Calculated properties

| Compound | Symmetry | Case | Theory | Result |
|---|---|---|---|---|
| LiIn₂Te₃I | Cm | - | r2SCAN+rVV10 | net spin moment 0.0 Bohr magnetons per atom |
| delafossite cuprous aluminate | R3̄m | temperature: 300 | r2SCAN | proportion of heat-carrying phonon scattering due to four-phonon interactions in an r2SCAN BTE calculation at 300 K 11 %; cutoff MFP giving half of the total lattice thermal conductivity at 300 K by the BTE with the r2SCAN meta-GGA 77.1 nm |
| CdSiN₂ | I4̄2d | - | HSE06 | theoretical E_gap 3.0 eV |
| AgScS₂ | P3m1 | nonmagnetic calculation | r2SCAN+rVV10 | E_f -1.4 eV atom⁻¹ |
| wurtzite zinc polonide | - | - | r2SCAN+rVV10 | net spin moment 0.0 Bohr magnetons per atom |
| Rb2MgSiO4 | I-4 | - | LDA | V/N 15 Å³/atom |
| K₂TeSe₂ | Pmmn | - | r2SCAN | ρ 3.75 g cm⁻³; decomposition energy (negative if stable) 15 meV atom⁻¹; E_coh per atom 2.76 eV atom⁻¹ |
| LiYCSe | P2₁/c | - | r2SCAN+rVV10 | V/N 18 Å³/atom |